{"formula": "Al2AsSb", "sg": "R3m", "case": "(11-20) surface, 12.7 Å film", "xc": "DFT (PBE)", "specific surface energy [J/m^2]": 0.55}
{"formula": "W", "sg": "Pm-3n", "case": "(001) surface, 5.7 Å film", "xc": "DFT (PBE)", "remark": "doubtful: it includes the strain energy of another functional's geometry", "specific surface energy [J/m^2]": 3.56, "experimental value": "W (Im-3m): mean surface energy 2.9 J/m² (crystal-vapour)"}
{"formula": "orthorhombic In1 N2 Sc1 (010)", "sg": "Pmmn", "case": "d_slab = 9.1 Å", "xc": "DFT (PBE)", "specific surface energy [J/m^2]": 0.94}
{"formula": "C54 titanium digermanide (010)", "sg": "Fddd", "case": "d_slab = 8.5 Å", "xc": "PET-OMat-S (machine-learned potential)", "specific surface energy [J/m^2]": 1.26}
{"formula": "MgCdZnO3", "sg": "P21/m", "case": "(100) surface, 11.0 Å film", "xc": "r2SCAN meta-GGA", "specific surface energy [J/m^2]": 2.02}
{"formula": "HfPtSi", "sg": "Pnma", "case": "(110) surface, 6.7 Å film", "xc": "DFT (PBEsol)", "specific surface energy [J/m^2]": 2.40}
{"formula": "Sc3Al", "sg": "Pm-3m", "case": "(111) surface, 10.1 Å film", "xc": "PET-OMat-S (machine-learned potential)", "specific surface energy [J/m^2]": 1.17}
{"formula": "ilmenite-type magnesium metasilicate (0001)", "case": "d_slab = 9.1 Å", "xc": "DFT (PBEsol)", "remark": "doubtful: it includes the strain energy of another functional's geometry", "specific surface energy [J/m^2]": 1.08}
{"formula": "trigonal Al1 Ga1 N2 (11-20)", "sg": "P3m1", "case": "d_slab = 4.8 Å", "xc": "DFT (PBE)", "specific surface energy [J/m^2]": 2.01}
{"formula": "C54-titanium disilicide (100)", "case": "d_slab = 3.6 Å", "xc": "DFT (PBEsol)", "specific surface energy [J/m^2]": 2.20}
{"formula": "orthorhombic Ge1 Si5 W3 (010)", "sg": "Fmm2", "case": "d_slab = 20.7 Å", "xc": "DFT (PBE)", "specific surface energy [J/m^2]": 2.31}
{"formula": "orthorhombic Ta2O5 (tantalum(V) oxide)", "sg": "Cmmm", "case": "(010) facet, d_slab = 19.5 Å", "xc": "DFT (PBEsol)", "specific surface energy [J/m^2]": 0.75}
{"formula": "zinc-blende gallium(III) arsenide (110)", "case": "d_slab = 16.0 Å", "xc": "DFT-LDA", "remark": "doubtful: it includes the strain energy of another functional's geometry", "specific surface energy [J/m^2]": 0.80, "experimental value": "surface energy 0.76 J/m² ((110) face, fracture surface energy)"}
{"formula": "wurtzite aluminium nitride (10-10)", "case": "d_slab = 16.3 Å", "xc": "DFT (PBE)", "specific surface energy [J/m^2]": 2.12}
{"formula": "orthorhombic Mo2 Si6 W1 (001)", "sg": "C222", "case": "d_slab = 13.2 Å", "xc": "DFT (PBE)", "specific surface energy [J/m^2]": 1.95}
{"formula": "trigonal Au1 Ge2 Sb1 Te5 (11-20)", "sg": "P3m1", "case": "d_slab = 8.6 Å", "xc": "DFT (PBE)", "specific surface energy [J/m^2]": 0.18}
{"formula": "zinc-blende ZnSe", "sg": "F-43m", "case": "(110) surface, 11.9 Å film", "xc": "PET-OMAD-S (machine-learned potential)", "specific surface energy [J/m^2]": 0.39, "experimental value": "surface energy 0.6 J/m² ((110) face, fracture energy, fracture experiments)"}
{"formula": "tetragonal Al1 As1 Fe6 N2 (100)", "sg": "I-42m", "case": "d_slab = 10.4 Å", "xc": "r2SCAN meta-GGA", "remark": "doubtful: it includes the strain energy of another functional's geometry", "specific surface energy [J/m^2]": 1.43}
{"formula": "rhombohedral As3 Ga1 In4 P2 (11-20)", "sg": "R3m", "case": "d_slab = 8.4 Å", "xc": "PET-OMat-S (machine-learned potential)", "specific surface energy [J/m^2]": 0.44}
{"formula": "orthorhombic Co2 Fe2 Ni1 Pt1 (010)", "sg": "Amm2", "case": "d_slab = 5.5 Å", "xc": "DFT (PBEsol)", "specific surface energy [J/m^2]": 2.69}
{"formula": "lacunar spinel V4GaS8 (001)", "sg": "F-43m", "case": "d_slab = 4.9 Å", "xc": "SevenNet-l3i5 (machine-learned potential)", "specific surface energy [J/m^2]": 0.27}
{"formula": "rhombohedral C2 Ti1 V1 (10-10)", "sg": "R-3m", "case": "d_slab = 3.5 Å", "xc": "SevenNet-l3i5 (machine-learned potential)", "specific surface energy [J/m^2]": 2.59}
{"formula": "Al4PAs2Sb", "sg": "R3m", "case": "(11-20) surface, 8.2 Å film", "xc": "DFT (PBE)", "specific surface energy [J/m^2]": 0.60}
{"formula": "trigonal Mg3P2 (trimagnesium diphosphide)", "sg": "P-3m1", "case": "(11-20) facet, d_slab = 12.4 Å", "xc": "DFT (PBEsol)", "specific surface energy [J/m^2]": 0.96}
{"formula": "hexagonal Br3 Cs1 Zr1 (10-10)", "sg": "P6_3/mmc", "case": "d_slab = 6.9 Å", "xc": "PET-MAD-S 1.6 (machine-learned potential)", "specific surface energy [J/m^2]": 0.11}
{"formula": "orthorhombic Ge1 Ru1 S1 (100)", "sg": "Pmn2_1", "case": "d_slab = 4.5 Å", "xc": "DFT (PBE)", "specific surface energy [J/m^2]": 1.35}
{"formula": "TiTaGe2Si2", "sg": "F222", "case": "(110) surface, 8.5 Å film", "xc": "MACE-MPA-0 (machine-learned potential)", "specific surface energy [J/m^2]": 2.02}
{"formula": "monoclinic S2 Se1 Ti3 (010)", "sg": "Cm", "case": "d_slab = 6.5 Å", "xc": "RPBE", "remark": "doubtful: it includes the strain energy of another functional's geometry", "specific surface energy [J/m^2]": 1.29}
{"formula": "Cs2PtC2", "sg": "P-3m1", "case": "(11-20) surface, 11.5 Å film", "xc": "MACE-MPA-0 (machine-learned potential)", "specific surface energy [J/m^2]": 0.27}
{"formula": "hexagonal Cr1 Mo3 N4 (11-20)", "sg": "P-6m2", "case": "d_slab = 5.6 Å", "xc": "MACE-MPA-0 (machine-learned potential)", "specific surface energy [J/m^2]": 1.88}
{"formula": "rock-salt TiN", "sg": "Fm-3m", "case": "(110) surface, 10.3 Å film", "xc": "DFT (PBEsol)", "remark": "doubtful: it includes the strain energy of another functional's geometry", "specific surface energy [J/m^2]": 3.02}
{"formula": "monoclinic Nb1 O5 Ta1 (010)", "sg": "Cm", "case": "d_slab = 5.8 Å", "xc": "SevenNet-l3i5 (machine-learned potential)", "specific surface energy [J/m^2]": 0.64}